First-principles data

compound, symmetry, method, atomic volume [A^3/atom]
Ta3Mo, Cmmm, r²SCAN, 17
BiInTe2, R-3m, HSE06, 34
Sr14Sn3As12, R3, r2SCAN+rVV10, 29
Sr4Te3, R-3m, optB86b-vdW, 40